Computed values

Crystal, Space group, Case, experiment, Method, Remark, Surface energy [J/m2]
ruthenium iridium oxide RuIrO4, Cmmm, "(010)-oriented surface, 6.3 Å thin film", -, LDA (VWN), doubtful: it includes the strain energy of another functional's geometry, 1.70
intermetallic Pt2Cu (001), Cmcm, 9.7 Å thin film, -, WC, doubtful: it includes the strain energy of another functional's geometry, 2.21
ordered LiTe0.5S1.5 (010), P2_1/c, 5.7 Å thin film, -, PBEsol, -, 0.53
Cd4S3Te, Cm, "(010) surface, 10.6 Å film", -, PET-MAD-S 1.6 (machine-learned potential), -, 0.30
NiAs-type magnesium selenide (10-10), P6_3/mmc, 10.0 Å thin film, -, HSE06, -, 0.63
Sn2Ge3C, Imm2, "(100) surface, 7.8 Å film", -, PBEsol, -, 0.65
magnesium cadmium sulfide MgCd2S3, Cmc2_1, "(010)-oriented surface, 7.1 Å thin film", -, r2SCAN, -, 0.47
intermetallic V4MoPt5 (110), P4/mmm, 3.8 Å thin film, -, PBEsol, -, 2.76
Hf2Nb2CN2 (100), Imm2, 11.0 Å thin film, -, r2SCAN+SOC, doubtful: it includes the strain energy of another functional's geometry, 1.74
niobium metal (Nb), Fd-3m, "(111)-oriented surface, 15.4 Å thin film", "Nb (Im-3m): mean surface energy 2.1 J/m² (high temperature, near melting point)", WC, doubtful: it includes the strain energy of another functional's geometry, 2.57
tantalum vanadium germanide Ta4VGe3, I4/mcm, "(100)-oriented surface, 10.0 Å thin film", -, r2SCAN, -, 2.61
L12 MnNi3 (311), Pm-3m, 4.2 Å thin film, -, MEAM (force field), -, 2.00